Compound & Space group & Case & Functional & Cell volume per atom [Å³/atom] \\
\hline
trigonal ordered Hf$_{1.5}$Zr$_{1.5}$Al$_{3}$C$_{5}$ & #156 & (11$\bar{2}$0) biaxial strain, ε = +1.5% & PBE & 12.4 \\